Relaxed structures from a DFT study of Ga on Si's site at the Si core of the 30° Shockley partial in SiC (F-43m)

They can include metastable forms and reference structures, such as a clean host or a free molecule. Learned potentials proposed many of the starting structures, and made any amorphous part.

The defect in the dipole's cell (C288GaSi287, charge +1), relaxed in r2SCAN:
576
Lattice="16.4965 -15.1155 0.7512 15.6266 15.1155 -0.6638 0 0 12.3218" pbc="T T T"
C 9.607 7.227 -0.269
Si 20.337 5.351 -0.159
C 20.321 7.227 -0.17
Si 11.403 7.851 -0.19
Si 22.09 7.862 -0.229
C 11.421 9.748 -0.174
Si 13.272 2.824 -0.086
Si 18.612 2.831 -0.066
C 13.223 4.71 -0.139
C 18.572 4.714 -0.117
Si 15.002 5.337 -0.118
C 14.986 7.224 -0.133
Si 16.766 7.85 -0.128
C 16.77 9.737 -0.108
Si 13.218 10.369 -0.115
Si 18.548 10.362 -0.126
C 18.568 12.247 -0.077
C 13.265 12.262 -0.052
Si 11.668 0.3 0.045
Si 16.933 0.31 0.044
C 16.852 2.196 -0.044
Si 15.067 12.897 -0.029
C 9.975 -0.363 0.116
C 15.174 -0.32 0.058
C 13.5 -2.835 0.168
Si 9.988 -2.251 0.229
Si 20.617 -2.2 0.196
C 22.515 -5.341 0.326
C 24.309 -2.769 0.346
Si 8.252 -4.814 0.364
Si 24.309 -4.693 0.395
C 8.273 -2.994 0.358
C 6.462 -5.391 0.45
Si 4.706 -2.234 0.543
Si 26.14 -2.182 0.635
C 4.735 -0.338 0.653
Si 3.049 0.318 0.736
C 31.68 -0.322 0.829
C 26.285 -0.28 0.904
Si 29.929 0.32 0.875
C 3.237 2.209 0.908
Si 5.059 2.819 0.972
Si 26.522 2.9 1.124
C 5.098 4.712 1.058
C 26.544 4.768 1.162
Si 6.904 5.315 1.192
Si 8.707 7.867 1.244
C 7.368 -0.502 1.257
C 8.785 2.144 1.319
C 24.746 2.354 1.258
C 10.525 4.7 1.331
Si 22.988 5.402 1.295
C 22.981 7.264 1.299
Si 10.565 2.808 1.387
Si 21.262 2.852 1.419
C 15.903 4.71 1.432
C 21.233 4.733 1.375
Si 12.313 5.332 1.383
Si 17.675 5.34 1.423
C 12.303 7.224 1.364
C 17.657 7.223 1.409
Si 14.092 7.85 1.404
Si 19.431 7.852 1.38
C 14.105 9.742 1.425
C 19.429 9.731 1.397
Si 15.892 10.368 1.442
C 23.078 -0.31 1.53
C 14.181 2.195 1.48
C 19.512 2.205 1.483
Si 15.95 2.825 1.483
C 15.933 12.259 1.499
Si 17.721 12.894 1.489
C 12.526 -0.325 1.624
C 17.836 -0.32 1.604
Si 9.001 0.268 1.571
Si 14.28 0.31 1.591
Si 19.582 0.319 1.581
Si 24.716 0.534 1.583
C 14.4 -12.901 1.677
Si 16.187 -12.271 1.661
C 16.231 -10.382 1.725
Si 18.018 -9.756 1.74
Si 16.217 -4.72 1.742
C 16.17 -2.835 1.695
Si 12.609 -2.209 1.709
Si 17.936 -2.206 1.695
Si 12.691 -9.733 1.772
C 12.69 -7.855 1.793
C 18.031 -7.865 1.765
Si 14.465 -7.23 1.763
Si 19.818 -7.242 1.803
C 14.444 -5.347 1.753
C 19.808 -5.349 1.786
Si 10.887 -4.732 1.815
Si 21.594 -4.719 1.836
C 10.855 -2.851 1.781
C 21.552 -2.827 1.777
Si 7.358 -2.303 1.839
Si 23.327 -2.166 1.801
C 23.415 -7.889 1.923
Si 9.134 -7.241 1.895
C 9.124 -5.376 1.908
C 25.218 -5.333 1.968
Si 5.575 -4.763 2.006
C 5.589 -2.892 2.034
Si 27.024 -4.73 2.104
Si 5.797 0.273 2.111
C 27.062 -2.83 2.17
Si 28.884 -2.217 2.246
C 2.19 -0.326 2.268
Si 0.446 0.316 2.313
C 29.027 -0.32 2.39
Si 27.3 0.332 2.466
C 5.989 2.153 2.503
C 27.379 2.228 2.629
Si 25.662 5.392 2.726
Si 7.817 2.742 2.781
Si 23.888 2.957 2.829
C 7.813 4.662 2.768
C 23.876 4.805 2.819
Si 9.606 5.317 2.844
C 9.608 7.226 2.811
C 13.219 4.706 2.942
Si 20.339 5.355 2.921
C 14.986 7.224 2.948
C 20.322 7.233 2.911
Si 11.403 7.851 2.889
Si 22.092 7.873 2.854
C 11.42 9.749 2.904
C 11.483 2.183 2.971
C 16.857 2.198 3.037
C 22.165 2.229 2.96
Si 13.265 2.819 2.997
Si 18.616 2.834 3.015
C 18.573 4.716 2.965
Si 15.001 5.336 2.963
Si 16.767 7.852 2.953
C 16.776 9.741 2.972
Si 13.217 10.369 2.966
Si 18.557 10.368 2.954
C 13.26 12.263 3.03
C 18.599 12.259 3.002
C 15.193 -0.32 3.14
C 20.49 -0.311 3.147
Si 11.584 0.302 3.137
Si 16.944 0.313 3.128
Si 22.221 0.34 3.073
Si 15.061 12.896 3.052
C 17.06 -12.904 3.19
Si 13.534 -12.261 3.238
Si 18.858 -12.275 3.206
C 13.511 -2.839 3.249
Si 15.271 -2.206 3.223
C 9.791 -0.343 3.217
C 13.568 -10.374 3.295
C 18.906 -10.384 3.28
Si 20.702 -9.765 3.338
Si 15.349 -9.747 3.275
C 15.354 -7.86 3.299
Si 11.803 -7.231 3.346
Si 17.136 -7.234 3.302
C 11.786 -5.356 3.34
C 17.12 -5.347 3.291
Si 13.552 -4.721 3.294
Si 18.9 -4.722 3.309
C 18.854 -2.833 3.259
Si 9.943 -2.218 3.314
Si 20.627 -2.198 3.278
C 10.032 -7.863 3.406
C 20.721 -7.866 3.357
Si 22.516 -7.244 3.435
C 22.521 -5.332 3.404
C 24.33 -2.749 3.42
C 6.454 -5.371 3.534
Si 8.217 -4.732 3.451
Si 24.316 -4.684 3.471
C 8.179 -2.816 3.451
Si 4.767 -2.243 3.62
Si 26.181 -2.191 3.712
C 4.947 -0.35 3.71
Si 3.148 0.303 3.8
C 31.66 -0.323 3.913
C 26.429 -0.316 4.01
Si 29.92 0.32 3.96
Si 24.786 0.532 3.964
C 3.261 2.198 3.982
Si 5.074 2.809 4.045
C 5.104 4.708 4.131
Si 26.546 2.912 4.207
C 26.554 4.775 4.243
C 24.788 2.347 4.346
Si 6.906 5.315 4.268
Si 8.707 7.867 4.323
C 8.751 2.126 4.418
C 10.517 4.691 4.414
Si 22.991 5.396 4.376
C 12.301 7.221 4.444
C 22.983 7.258 4.378
Si 10.551 2.794 4.475
Si 21.264 2.856 4.497
C 15.903 4.711 4.512
C 21.235 4.733 4.455
Si 12.309 5.328 4.464
Si 17.675 5.341 4.503
C 17.656 7.223 4.49
Si 14.09 7.849 4.484
Si 19.429 7.851 4.462
C 14.104 9.741 4.504
C 19.426 9.729 4.482
Si 15.892 10.368 4.521
C 23.216 -0.269 4.646
C 14.182 2.195 4.557
C 19.517 2.206 4.564
Si 15.95 2.826 4.562
C 15.934 12.259 4.574
Si 17.723 12.895 4.562
Si 16.186 -12.268 4.742
C 12.532 -0.327 4.672
C 17.85 -0.317 4.69
Si 14.282 0.31 4.653
Si 19.6 0.323 4.666
C 14.399 -12.9 4.757
C 16.23 -10.379 4.806
Si 18.018 -9.75 4.82
C 18.032 -7.86 4.845
Si 14.468 -7.227 4.845
C 14.447 -5.344 4.836
Si 16.221 -4.718 4.824
C 10.855 -2.857 4.836
C 16.175 -2.832 4.778
Si 12.609 -2.212 4.776
Si 17.943 -2.203 4.778
Si 8.929 0.261 4.824
Si 12.699 -9.728 4.853
C 12.693 -7.851 4.876
Si 19.821 -7.236 4.883
C 19.816 -5.341 4.867
Si 10.888 -4.735 4.882
Si 21.604 -4.709 4.916
C 21.578 -2.81 4.856
Si 23.366 -2.152 4.888
C 23.416 -7.888 5.001
Si 9.136 -7.245 4.955
C 9.125 -5.381 4.953
C 25.218 -5.332 5.048
Si 5.571 -4.766 5.1
C 5.576 -2.9 5.147
Si 7.336 -2.296 5.101
Si 27.026 -4.737 5.187
C 27.066 -2.841 5.258
Si 28.886 -2.216 5.333
C 2.203 -0.324 5.314
Si 0.454 0.316 5.371
Si 5.721 0.29 5.364
C 29.028 -0.318 5.49
Si 27.301 0.344 5.54
C 5.956 2.177 5.601
C 7.34 -0.49 5.681
C 27.392 2.231 5.711
C 7.807 4.671 5.85
Si 25.663 5.397 5.805
Si 7.797 2.757 5.872
Si 23.896 2.924 5.888
C 23.887 4.78 5.897
Si 9.604 5.319 5.925
C 9.607 7.227 5.891
Si 22.09 7.863 5.934
C 11.499 2.185 6.049
C 22.17 2.238 6.039
C 13.222 4.711 6.022
C 18.572 4.715 6.044
Si 15.001 5.338 6.043
Si 20.337 5.351 6.002
C 14.985 7.224 6.029
C 20.32 7.227 5.991
Si 11.404 7.849 5.971
Si 16.765 7.851 6.033
C 11.422 9.745 5.986
Si 13.219 10.368 6.047
Si 18.547 10.363 6.035
Si 22.268 0.37 6.139
C 16.854 2.198 6.116
Si 13.271 2.825 6.075
Si 18.614 2.833 6.095
C 16.77 9.737 6.054
C 18.568 12.247 6.085
C 13.267 12.262 6.111
Si 15.07 12.897 6.133
C 15.177 -0.319 6.219
C 20.536 -0.305 6.227
Si 11.667 0.3 6.206
Si 16.937 0.313 6.206
C 17.064 -12.904 6.265
Si 13.544 -12.258 6.321
Si 18.863 -12.276 6.281
C 13.502 -2.835 6.329
C 18.867 -2.827 6.339
Si 15.266 -2.204 6.303
C 9.974 -0.363 6.277
C 13.572 -10.372 6.377
C 18.908 -10.384 6.355
Si 20.705 -9.769 6.415
Si 15.352 -9.745 6.357
C 15.358 -7.858 6.38
C 20.722 -7.869 6.436
Si 11.8 -7.226 6.427
Si 17.139 -7.232 6.383
C 11.777 -5.349 6.421
C 17.125 -5.344 6.371
Si 13.548 -4.718 6.375
Si 18.906 -4.718 6.39
Si 9.988 -2.251 6.39
Si 20.644 -2.195 6.359
C 10.024 -7.85 6.487
Si 22.516 -7.246 6.515
C 22.52 -5.334 6.485
Si 8.252 -4.814 6.525
C 8.272 -2.994 6.519
C 24.325 -2.762 6.506
C 6.462 -5.391 6.612
Si 24.314 -4.693 6.554
Si 4.705 -2.233 6.705
Si 26.16 -2.208 6.783
C 4.735 -0.338 6.815
Si 3.049 0.319 6.899
C 26.328 -0.304 7.024
C 31.687 -0.322 6.992
Si 29.94 0.322 7.036
C 3.237 2.21 7.069
Si 5.059 2.819 7.133
C 5.098 4.712 7.219
Si 26.557 2.908 7.28
C 26.549 4.768 7.32
C 7.368 -0.502 7.418
Si 24.773 0.518 7.377
C 24.782 2.312 7.426
Si 6.904 5.315 7.352
Si 8.707 7.866 7.405
C 8.785 2.144 7.479
Si 10.565 2.808 7.548
C 10.524 4.7 7.492
C 21.235 4.731 7.534
Si 12.312 5.333 7.545
Si 22.992 5.393 7.452
C 12.303 7.225 7.526
C 22.983 7.256 7.456
Si 19.43 7.852 7.541
C 14.18 2.195 7.639
C 19.516 2.205 7.64
Si 15.949 2.826 7.643
Si 21.263 2.854 7.583
C 15.902 4.711 7.593
Si 17.674 5.341 7.583
C 17.656 7.224 7.57
Si 14.091 7.85 7.565
C 14.104 9.742 7.587
C 19.429 9.731 7.558
Si 15.891 10.369 7.604
Si 9 0.268 7.732
Si 19.602 0.322 7.74
C 15.932 12.259 7.662
Si 17.721 12.894 7.652
C 14.406 -12.899 7.84
Si 16.192 -12.269 7.823
C 12.525 -0.325 7.784
C 17.851 -0.317 7.758
C 23.208 -0.281 7.773
Si 14.279 0.31 7.75
C 16.233 -10.379 7.886
Si 18.021 -9.753 7.901
Si 12.698 -9.73 7.933
C 18.034 -7.862 7.926
Si 14.467 -7.228 7.924
C 14.447 -5.345 7.914
C 19.815 -5.343 7.948
Si 16.221 -4.718 7.902
C 10.855 -2.852 7.941
C 16.175 -2.833 7.854
C 21.578 -2.813 7.942
Si 12.609 -2.209 7.869
Si 17.944 -2.203 7.855
C 12.691 -7.853 7.954
Si 19.822 -7.239 7.964
Si 10.887 -4.732 7.975
Si 21.603 -4.714 8
Si 7.358 -2.303 8
Si 23.368 -2.181 7.99
C 23.414 -7.889 8.083
Si 9.135 -7.243 8.055
C 9.124 -5.378 8.068
C 25.217 -5.334 8.131
Si 5.574 -4.762 8.167
C 5.588 -2.892 8.195
Si 27.024 -4.735 8.265
C 27.061 -2.838 8.328
Si 5.797 0.273 8.272
Si 28.88 -2.217 8.406
C 2.19 -0.326 8.431
C 29.017 -0.316 8.54
Si 0.446 0.316 8.476
Si 27.296 0.356 8.634
C 5.989 2.152 8.664
C 27.383 2.241 8.794
Si 7.816 2.742 8.942
C 7.812 4.662 8.929
Si 25.664 5.39 8.888
Si 23.875 2.934 9.006
C 23.882 4.786 8.967
Si 9.606 5.317 9.005
C 9.607 7.226 8.972
Si 22.092 7.871 9.012
C 11.483 2.183 9.131
C 22.155 2.226 9.123
C 13.219 4.707 9.103
C 18.573 4.716 9.123
Si 15 5.336 9.124
Si 20.338 5.354 9.081
C 14.986 7.224 9.109
C 20.322 7.232 9.07
Si 11.402 7.852 9.052
Si 16.767 7.852 9.114
C 16.776 9.74 9.134
C 11.417 9.752 9.068
Si 13.214 10.37 9.128
Si 18.557 10.367 9.115
C 16.855 2.197 9.194
Si 13.265 2.819 9.157
Si 18.614 2.833 9.174
C 13.254 12.266 9.192
C 18.599 12.258 9.163
Si 15.056 12.896 9.214
C 15.192 -0.321 9.295
C 20.498 -0.313 9.297
Si 11.584 0.302 9.298
Si 16.943 0.312 9.282
Si 22.226 0.35 9.275
C 17.06 -12.904 9.353
Si 13.54 -12.256 9.402
Si 18.858 -12.275 9.368
C 18.905 -10.385 9.442
Si 15.351 -9.745 9.437
C 13.511 -2.84 9.408
C 18.856 -2.833 9.418
Si 15.271 -2.206 9.382
Si 20.629 -2.202 9.443
C 9.79 -0.343 9.378
C 13.57 -10.37 9.457
Si 20.702 -9.766 9.499
C 15.355 -7.859 9.46
C 20.72 -7.869 9.518
Si 11.803 -7.231 9.507
Si 17.136 -7.234 9.463
C 11.785 -5.356 9.5
C 17.12 -5.347 9.451
Si 13.552 -4.721 9.455
Si 18.9 -4.723 9.471
Si 9.943 -2.219 9.474
C 10.031 -7.865 9.566
Si 22.514 -7.247 9.596
C 22.518 -5.337 9.568
Si 8.217 -4.733 9.611
Si 24.314 -4.693 9.64
C 8.179 -2.817 9.611
C 24.324 -2.764 9.596
C 6.454 -5.373 9.692
Si 4.767 -2.243 9.781
Si 26.173 -2.196 9.868
C 4.947 -0.35 9.872
Si 3.148 0.303 9.961
C 26.418 -0.337 10.102
C 31.649 -0.322 10.074
Si 29.906 0.321 10.122
C 3.261 2.197 10.143
Si 5.074 2.808 10.206
C 5.103 4.706 10.292
Si 26.532 2.923 10.373
C 26.556 4.785 10.406
Si 6.905 5.314 10.429
Ga 24.752 0.5 10.546
C 24.769 2.414 10.514
Si 22.991 5.393 10.535
C 22.983 7.256 10.532
Si 8.706 7.866 10.486
C 8.751 2.126 10.579
Si 10.552 2.794 10.636
C 10.517 4.691 10.575
C 21.232 4.732 10.613
Si 12.309 5.328 10.626
C 12.301 7.222 10.605
Si 14.09 7.849 10.645
Si 19.429 7.851 10.622
C 19.427 9.729 10.642
C 14.183 2.194 10.717
C 19.507 2.204 10.72
Si 15.95 2.825 10.722
Si 21.255 2.853 10.666
C 15.903 4.71 10.673
Si 17.675 5.34 10.663
C 17.656 7.222 10.65
C 14.104 9.741 10.665
Si 15.892 10.368 10.682
C 15.933 12.259 10.734
Si 17.722 12.895 10.722
C 12.532 -0.328 10.831
C 17.836 -0.32 10.839
C 23.069 -0.334 10.84
Si 14.283 0.309 10.812
Si 19.583 0.318 10.823
C 14.394 -12.901 10.922
Si 16.183 -12.269 10.905
C 16.17 -2.835 10.937
Si 12.609 -2.212 10.936
Si 17.937 -2.206 10.936
C 16.228 -10.381 10.967
Si 18.016 -9.754 10.982
Si 12.698 -9.724 11.016
C 18.028 -7.865 11.007
C 12.694 -7.848 11.037
Si 14.467 -7.227 11.006
Si 19.816 -7.243 11.045
C 19.806 -5.353 11.029
C 14.446 -5.345 10.997
Si 10.888 -4.736 11.042
Si 16.218 -4.72 10.984
C 10.855 -2.857 10.996
C 21.551 -2.838 11.022
Si 8.929 0.261 10.985
Si 9.135 -7.246 11.115
C 9.125 -5.382 11.113
Si 21.591 -4.725 11.08
Si 23.329 -2.177 11.062
C 23.415 -7.891 11.162
C 25.216 -5.337 11.213
Si 5.572 -4.768 11.259
C 5.576 -2.901 11.307
Si 7.336 -2.296 11.261
Si 27.02 -4.731 11.353
C 27.052 -2.833 11.426
Si 28.873 -2.216 11.495
C 2.199 -0.324 11.474
Si 0.449 0.316 11.531
Si 5.721 0.29 11.525
C 29.001 -0.318 11.651
Si 27.263 0.343 11.716
C 7.341 -0.49 11.841
C 5.956 2.177 11.762
C 27.375 2.232 11.874
Si 7.797 2.757 12.033
C 7.807 4.67 12.011
Si 25.655 5.399 11.969
Si 23.873 2.94 12.068
C 23.872 4.8 12.063
Si 9.604 5.319 12.086
C 11.5 2.185 12.21
C 22.149 2.226 12.197
Si 22.199 0.336 12.322
C 17.062 -12.905 12.427
Si 18.861 -12.277 12.442
C 20.467 -0.312 12.382
Si 13.53 -12.261 12.483
C 13.567 -10.374 12.539
C 18.906 -10.386 12.516
Si 15.348 -9.748 12.518
C 15.354 -7.861 12.541
Si 17.135 -7.236 12.544
C 17.118 -5.349 12.532
Si 13.546 -4.719 12.536
C 18.847 -2.837 12.499
Si 15.263 -2.205 12.463
Si 20.703 -9.771 12.576
C 20.72 -7.873 12.597
C 10.022 -7.847 12.649
Si 11.798 -7.226 12.588
C 11.776 -5.348 12.582
Si 18.897 -4.725 12.551
Si 22.514 -7.25 12.676
